Q: What does transition-state theory on rev-vdW-DF2//r2SCAN+rVV10 give for bis(ethylcyclopentadienyl)ruthenium adsorbed on bare amorphous HfO2 surface (1.19 nm² cell, gas at 10 Pa) (remark: this method missed its lab check on desorption; crowded by its periodic images; one patch of a glass that a learned potential made)?
A: The log10 of the equilibrium site occupancy (fraction of sites) by the intact molecule at 250 °C, neglecting reactions is -2.5.